First-principles data

| Crystal | Symmetry | Case | experiment | Method | Remark | Result |
|---|---|---|---|---|---|---|
| ordered LiGa₀.₅Al₀.₅Ge | R3m, No. 160 | Al(Ga)⁰, relative to the pure elements, supercell of 24 atoms | - | AM05 | doubtful: it includes the strain energy of another functional's geometry | formation enthalpy 0.01 eV |
| HfZr2S6 | P-3m1 | - | - | GGA-PBEsol | - | calculated largest Eg near the Fermi energy 0.798 eV; calculated highest occupied to lowest unoccupied eigenvalue gap 0.798 eV |
| (001)-oriented orthorhombic NiSi surface | Pnma, No. 62 | thickness t = 5.6 Å | NiSi (Pnma): work function = 4.84 eV (approximate value) | WC | - | workfunction 4.19 eV |
| ordered Ga₀.₈₇₅Al₀.₁₂₅As | Pm, No. 6 | N(As) (site 1 of 6), substitution level 1/16 | - | DFT-LDA | doubtful: it includes the strain energy of another functional's geometry | substitution energy 0.39 eV |
| ZrGeTe₄ | Cmc2₁, No. 36 | ultrathin sheet, number of layers: 1 | - | PBE+D3(BJ) | - | effective mass of electrons 0.44 m₀ |
| (0001)-oriented hcp Ru surface | - | thickness t = 12.7 Å | - | GGA-PBE | - | surface energy per unit area 2.58 J m⁻² |
| (110)-oriented SrH₂ surface | Fm3̄m, No. 225 | thickness t = 8.3 Å | - | MS2 | - | surface energy per unit area 0.52 J m⁻² |
| TiZr₅N₆ | P6̄m2, No. 187 | Nb(Zr) (site 2 of 3), with 5% niobium | - | r²SCAN | - | unit cell dimension a 3.141 angstrom; cell length c 16.30 angstrom; average distance from the dopant site to its 6 nearest neighbors 2.246 angstrom; change in average atomic volume -0.569 % |
| RhGe | Pnma, No. 62 | Rh(Ge)⁰, germanium-rich, 32 atoms/cell | - | r²SCAN | - | formation enthalpy 3.88 eV |
| In₂AlPAs₂ | P3m1, No. 156 | Pb(In) (next to 1 As and 3 P), substitution level 1/8 | - | GGA-PBE | doubtful: the moment doesn't fit the electron count, so bands are partly filled on this k-mesh | M_tot per cell 0.666 μ_B; highest spin moment of any atom 0.074 μ_B |
| ordered CdTe₀.₂₅Se₀.₇₅ | P4̄3m, No. 215 | - | - | SevenNet-l3i5 (machine-learned potential) | - | average volume per atom 31.4 Å³/atom |
| (110)-oriented HfSiO₄ surface | F4̄3m, No. 216 | thickness t = 8.7 Å | - | GGA-PBE | - | surface energy per unit area 1.54 J m⁻² |